| Crystal | Symmetry | System | Functional | Average distance from each atom to its closest neighbor [angstrom] | Height difference between the highest and lowest nuclei in the film [angstrom] | Smallest interatomic separation [angstrom] |
|---|---|---|---|---|---|---|
| Al4PAsSb2(11-20) surface | R3m | t_film = 8.4 Å | DFT-PBE | 2.504 | 7.335 | 2.332 |